First-principles data

Task: estimate the PBEsol result for AgAl$_4$NiPtRh (Pmmm).
Answer: mean atomic volume 13.7 Å3/atom

Task: estimate the MACE-MPA-0 (machine-learned potential) result for Se$_4$Sn$_3$ (C2/m) (remark: without LO-TO splitting).
Answer: highest optical phonon frequency at Γ 159 1/cm

Task: estimate the PBEsol result for IrNi$_5$ (Cmmm).
Answer: mean atomic volume 11.1 Å3/atom

Task: estimate the SevenNet-0 (machine-learned potential) result for Al$_3$SSe$_3$ (R-3m) (remark: without LO-TO splitting).
Answer: highest optical phonon frequency at Γ 356 1/cm

Task: estimate the rev-vdW-DF2 result for In$_2$S$_4$Te (C2/m).
Answer: Hill-averaged shear modulus G$_H$ 11.12 GPa, Hill-averaged Young's modulus 28.18 GPa and Poisson's ratio from the Hill-averaged bulk and shear moduli 0.267

Task: estimate the r2SCAN result for Al$_5$Co$_4$Mo (P4/mmm).
Answer: length of lattice vector a 2.820 Å, lattice parameter c 15.11 Å, crystal density 6.450 g cm⁻³, mean nearest-neighbour distance 2.468 Å, shortest Co–neighbor distance in the first coordination shell 2.423 Å and distance from cobalt to the furthest atom in its first coordination sphere 2.453 Å

Task: estimate the PBEsol result for Cu$_3$NbSe$_3$Te (R3m).
Answer: electron band mass 1.01 m₀

Task: estimate the GFN1-xTB (tight binding) result for IrNi$_2$Si$_4$ (R-3m).
Answer: elastic stiffness constant C$_{44}$ 27.60 GPa, Poisson's ratio from the Hill-averaged bulk and shear moduli 0.317, polycrystalline longitudinal sound velocity 4.439 km/s, isotropic aggregate V$_S$ 2.299 km/s and elastic Debye temperature θ$_D$ 308.0 K